- the gas-phase dissociative electron attachment e⁻ + SBr2 → SBr + Br⁻: r2SCAN-D4//ωB97X-D3(BJ) (remark: not checked against measurements) thermochemical onset at 0 K -1.23 eV
- wurtzite GaN with Zn on 16.7% of the cation sites and Ti on 16.7% of the cation sites, (0001) film at -2% biaxial strain, one quasi-random Ga32Zn8Ti8N48 cell, single domain: PBEsol (remark: the same calculation in r2SCAN+rVV10 missed its lab check) effective d$_{33}$ of a film clamped by its substrate, along the film normal 1.65 pm/V
- amorphous Al2O3 on amorphous SiO2, O atom (bonded to 3 Al at 1.80 to 1.87 Å; 2.7 Å from the defect's centre; 4.6 Å into the amorphous Al2O3 from the interface) at an O vacancy (charge +2; 4.4 Å into the amorphous Al2O3 from the interface) in a stack: PBEsol ΔSCF on HSE06 geometries (remark: atoms' shifts narrowly missed their lab check; one small model of the interface; includes a wider rearrangement of the stack) oxygen 1s binding energy minus its average over the interior of the amorphous Al$_2$O$_3$ lacking the defect 1.67 eV, initial-state part of ΔE$_B$(O 1s) w.r.t. the mean E$_B$ of interior sites in amorphous Al$_2$O$_3$ with the defect absent 1.76 eV, final-state term in ΔE$_B$(O 1s), taking the interior mean of the defect-free amorphous Al$_2$O$_3$ as zero -0.09 eV
- amorphous Al$_2$O$_3$ with 7.2×10¹⁴ OH/cm², MoO2Cl2 adsorbed on a full inhibitor layer of 1,3-diisopropylimidazol-2-ylidene (bound by IiPr → IiPr*; 0.9 per nm²), 1.11 nm² cell: r2SCAN+rVV10 (remark: not checked against measurements; one patch of a glass that a learned potential made; the slab has a lower form) molecular adsorption energy, E(surface + molecule) − E(surface) − E(molecule) -1.76 eV
- a-InGaZnO$_4$ at a low density of 5.53 g/cm³, In atom (bonded to 5 O at 2.03 to 2.15 Å), defect-free, quenched sample 5: r2SCAN with semicore states (remark: such values missed their lab check, which had only other elements; a learned potential made the glass) C_Q(¹¹⁵In) 360 MHz
- amorphous HfO$_2$ with 6.7×10¹⁴ OH/cm², reaction O-H* + HfCp2Me2 → O-Hf(C5H5)2Me* + CH4 (HfCp2Me2 = bis(cyclopentadienyl)dimethylhafnium) at a full inhibitor layer of aniline (bound by aniline + OH* → C6H6N* + H2O; 4.2 per nm²), 1.19 nm² cell, gas at 10 Pa: transition-state theory on ωB97M-V//r2SCAN+rVV10 (remark: not checked against measurements; from a constrained structure, not a true saddle; one patch of a glass that a learned potential made; with estimated vibrations) common logarithm of the forward reaction rate coefficient (per second, from the adsorbed state) at 250 °C -45.4
- gas-phase reaction BMe2(NMe2) → BHMe2 + MeN=CH2: transition-state theory on CCSD(T)//PBE0-D3(BJ) (remark: not checked against measurements) log10(k∞/s⁻¹) at 200 °C -14.5, log10(k∞/s⁻¹) at 300 °C -9.6, log10(k∞/s⁻¹) at 400 °C -6.2
- HCHO adsorbed on the Si-terminated CoSi$_2$(111) surface: detailed balance with unit sticking on optB88-vdW//rev-vdW-DF2 (remark: the same calculation in rev-vdW-DF2 missed its lab check on binding energies) log10 of the rate constant for desorption in s⁻¹ at 200 °C 5.3, log10 of the rate constant for desorption in s⁻¹ at 300 °C 7.4, log10 of the rate constant for desorption in s⁻¹ at 400 °C 8.8
- silicon, Ru interstitial (Ru$_{i}$), charge -1, spin 1/2, about D2d symmetry, nucleus: Si with 4 Si at 2.35 to 2.36 Å, 4.51 Å from the atom with the most spin, mean of 8 alike: HSE06 net spin within the atom's Voronoi cell 0.009 electrons, PAW-sphere s spin population of the atom 0.002 electrons, p-projected spin magnetization within the atom's PAW sphere 0.004 electrons
- gaseous MoCp(OMe)2⁺, singlet, cation of: (cyclopentadienyl)dimethoxomolybdenum: ωB97X-D3(BJ) Hirshfeld charge on Mo 0.72 e, Hirshfeld charge on the Cp ligand 0.26 e, net Hirshfeld charge per methoxo group 0.01 e
- hydroxylated wurtzite ZnO(0001), with 5.6 bridging OH per nm², Cl atom (in Cl3Zr; bonded to Zr, and to Zn of the surface; one of 2 alike) of the adsorbed product of the step O-H* + ZrCl4 → O-ZrCl3* + HCl, coverage 0.92 per nm²: PBEsol ΔSCF on r2SCAN+rVV10 geometries (remark: its lab check passed, but had no case like this; the slab has an unscreened polarization field; the slab's own field lowers the top's lines by roughly 0.2 eV against the substrate's; the product may have lower forms) Cl 2p3/2 binding energy (referenced to the vacuum level of the adsorbate-free surface, calibrated to one measured line) 201.89 eV
- dehydrated amorphous SiO$_2$ with strained, exposed Si sites and 1.4 free OH/nm², O atom (in C3H5O2; bonded to C, and to Si of the surface) of reacted EtCOOH (split into C3H5O2 (on Si) and H (on O)), coverage 0.69 per nm²: PBEsol ΔSCF on r2SCAN+rVV10 geometries (remark: its lab check passed, but had no case like this; one small patch, and a learned potential made the glass; the surface is metastable, as it has a lower form; other products may be lower) O 1s binding energy (referenced to the vacuum level of the adsorbate-free surface, calibrated to one measured line) 539.08 eV, O 1s chemical shift referenced to the substrate's own O 1s line 0.90 eV
- aqueous cleavage of the Si-O bond of Si(CH3)3-OSi(OH)3 (a cluster model of a silylated oxide or low-k film) by acetic acid, 3 further explicit waters, etchant at 1 mol/L, associative path: ωB97M-V/C-PCM//B3LYP-D4 (remark: this method missed its lab check; the change with temperature is unreliable) log10 of the Eyring rate constant per bond (s⁻¹) at 80 °C and 1 M etchant -9.6
- gaseous Zr(OEt)3⁺, singlet, cation of: triethoxozirconium: ωB97X-D3(BJ) Zr–O interatomic distance (central atom to ligand) 1.871 angstrom, smallest oxygen–zirconium–oxygen angle 111 deg, maximum O–Zr–O valence angle 112 deg
- Si$_3$H$_8$* dissociation to SiH$_3$SiHSiH$_3$* and H* on NiSi(010) with mixed Ni/Si termination (indexed with b < a < c): RPBE//rev-vdW-DF2 (remark: further bonds break past the saddle) TS energy vs. gas-phase reactant -0.29 eV
- gaseous aluminium trichloride (AlCl3), Al atom (bonded to 3 Cl), isolated molecule: r2SCAN+rVV10 interatomic distance between bonded Al and Cl atoms 2.07 angstrom